DFT results

| crystal | symmetry | functional | result |
|---|---|---|---|
| Zn8Sn3GeO16 | Cm | rigid-ion Morse (force field) | polycrystalline shear modulus in the Voigt-Reuss-Hill approximation 49.89 GPa; VRH Young's modulus 133.0 GPa; highest zone-center phonon frequency of the computed cell 858.2 cm^-1; Poisson's ratio (Voigt–Reuss–Hill average) 0.333; polycrystalline longitudinal sound velocity 5.537 km s⁻¹; transverse sound velocity vt of the polycrystalline aggregate 2.771 km s⁻¹ |
| Sc2AlN3 | Immm | r2SCAN meta-GGA | polycrystalline shear modulus in the Voigt-Reuss-Hill approximation 162.9 GPa; VRH Young's modulus 393.5 GPa; Poisson's ratio (Voigt–Reuss–Hill average) 0.208; polycrystalline longitudinal sound velocity 10.26 km s⁻¹; transverse sound velocity vt of the polycrystalline aggregate 6.230 km s⁻¹ |